Compound; Space group; Theory; Remark; Energy of mixing from AgHg2BS4 and AgHg2BSe4 in the Pmn21 structure [meV/atom]
Hg₂AgBSe₂S₂; Pmn2₁; PBEsol+D3(BJ); doubtful: it includes the strain energy of another functional's geometry; -9.974
Hg₂AgBSe₃S; Pmn2₁; PBEsol+D3(BJ); doubtful: it includes the strain energy of another functional's geometry; -7.106